DFT results

compound; symmetry; theory; site-averaged Cu spin moment (incl. induced contributions) [μB]; site-averaged Mo spin moment (incl. induced contributions) [μB]
triclinic KCu2MoBr8; P-1, #2; r2SCAN+U+rVV10; 1; 3